Ti8WGa2 (C2/m) by r2SCAN meta-GGA => plasma frequency 1.53 eV, rms Fermi velocity 1.35 ×10⁵ m/s, resistivity times mean free path 30.6 ×10⁻¹⁶ Ω m², lowest plasma frequency 1.31 eV, highest plasma frequency 1.75 eV, resistivity times mean free path along best axis 24.2 ×10⁻¹⁶ Ω m²
Sc2TiAuO (No. 123) by r2SCAN meta-GGA => plasma frequency 2.28 eV, rms Fermi velocity 3.10 ×10⁵ m/s, resistivity times mean free path 32.8 ×10⁻¹⁶ Ω m², lowest plasma frequency 1.91 eV, highest plasma frequency 2.89 eV, resistivity times mean free path along best axis 25.3 ×10⁻¹⁶ Ω m²
LaSc5In4 (P4/mmm) by r2SCAN meta-GGA => plasma frequency 2.87 eV, rms Fermi velocity 4.06 ×10⁵ m/s, resistivity times mean free path 27.5 ×10⁻¹⁶ Ω m², lowest plasma frequency 1.56 eV, highest plasma frequency 3.33 eV, resistivity times mean free path along best axis 21.7 ×10⁻¹⁶ Ω m²
Y6CoSe5 (No. 12) by r2SCAN meta-GGA => plasma frequency 1.34 eV, rms Fermi velocity 2.10 ×10⁵ m/s, resistivity times mean free path 60.8 ×10⁻¹⁶ Ω m², lowest plasma frequency 1.22 eV, highest plasma frequency 1.44 eV, resistivity times mean free path along best axis 53.5 ×10⁻¹⁶ Ω m²
TaMnGe (No. 62) by r2SCAN meta-GGA => plasma frequency 2.31 eV, rms Fermi velocity 3.07 ×10⁵ m/s, resistivity times mean free path 30.6 ×10⁻¹⁶ Ω m², lowest plasma frequency 2.19 eV, highest plasma frequency 2.49 eV, resistivity times mean free path along best axis 26.3 ×10⁻¹⁶ Ω m²
Zr4NiRu (No. 97) by r2SCAN meta-GGA => plasma frequency 2.91 eV, rms Fermi velocity 2.14 ×10⁵ m/s, resistivity times mean free path 14.1 ×10⁻¹⁶ Ω m², lowest plasma frequency 2.86 eV, highest plasma frequency 3.00 eV, resistivity times mean free path along best axis 13.9 ×10⁻¹⁶ Ω m²
Sr2Pd3ZnSn4 (P-4m2) by r2SCAN meta-GGA => plasma frequency 4.93 eV, rms Fermi velocity 7.21 ×10⁵ m/s, resistivity times mean free path 15.0 ×10⁻¹⁶ Ω m², lowest plasma frequency 3.66 eV, highest plasma frequency 5.46 eV, resistivity times mean free path along best axis 12.2 ×10⁻¹⁶ Ω m²
Cs2BiTe3 (Cmcm) by r²SCAN+rVV10 => plasma frequency 2.55 eV, rms Fermi velocity 9.90 ×10⁵ m/s, resistivity times mean free path 78.1 ×10⁻¹⁶ Ω m², lowest plasma frequency 0.12 eV, highest plasma frequency 4.40 eV, resistivity times mean free path along best axis 26.2 ×10⁻¹⁶ Ω m²
VGa2Al (No. 119) by r2SCAN meta-GGA => plasma frequency 1.44 eV, rms Fermi velocity 2.64 ×10⁵ m/s, resistivity times mean free path 75.2 ×10⁻¹⁶ Ω m², lowest plasma frequency 1.30 eV, highest plasma frequency 1.50 eV, resistivity times mean free path along best axis 73.4 ×10⁻¹⁶ Ω m²
NiRh4Pt3 (No. 139) by r2SCAN meta-GGA => plasma frequency 6.37 eV, rms Fermi velocity 4.23 ×10⁵ m/s, resistivity times mean free path 5.73 ×10⁻¹⁶ Ω m², lowest plasma frequency 6.08 eV, highest plasma frequency 6.51 eV, resistivity times mean free path along best axis 5.42 ×10⁻¹⁶ Ω m²
La3YSb2 (No. 72) by r²SCAN+rVV10 => plasma frequency 1.99 eV, rms Fermi velocity 2.96 ×10⁵ m/s, resistivity times mean free path 41.0 ×10⁻¹⁶ Ω m², lowest plasma frequency 1.11 eV, highest plasma frequency 2.57 eV, resistivity times mean free path along best axis 26.6 ×10⁻¹⁶ Ω m²
Mg6ScS8 (No. 225) by r2SCAN meta-GGA => plasma frequency 1.92 eV, rms Fermi velocity 2.40 ×10⁵ m/s, resistivity times mean free path 34.0 ×10⁻¹⁶ Ω m²
Ca3Pd4Bi2 (No. 12) by r2SCAN meta-GGA => plasma frequency 2.94 eV, rms Fermi velocity 5.60 ×10⁵ m/s, resistivity times mean free path 34.9 ×10⁻¹⁶ Ω m², lowest plasma frequency 0.78 eV, highest plasma frequency 4.39 eV, resistivity times mean free path along best axis 17.0 ×10⁻¹⁶ Ω m²
BaRh2In2 (No. 12) by r2SCAN meta-GGA => plasma frequency 2.73 eV, rms Fermi velocity 4.62 ×10⁵ m/s, resistivity times mean free path 33.1 ×10⁻¹⁶ Ω m², lowest plasma frequency 2.34 eV, highest plasma frequency 3.13 eV, resistivity times mean free path along best axis 26.8 ×10⁻¹⁶ Ω m²
La4ZnGeO (No. 63) by r2SCAN meta-GGA => plasma frequency 2.37 eV, rms Fermi velocity 2.70 ×10⁵ m/s, resistivity times mean free path 24.9 ×10⁻¹⁶ Ω m², lowest plasma frequency 2.26 eV, highest plasma frequency 2.52 eV, resistivity times mean free path along best axis 22.4 ×10⁻¹⁶ Ω m²
U2Ir2Sn (P4/mbm) by r2SCAN meta-GGA => plasma frequency 1.80 eV, rms Fermi velocity 1.34 ×10⁵ m/s, resistivity times mean free path 23.7 ×10⁻¹⁶ Ω m², lowest plasma frequency 1.71 eV, highest plasma frequency 1.98 eV, resistivity times mean free path along best axis 18.7 ×10⁻¹⁶ Ω m²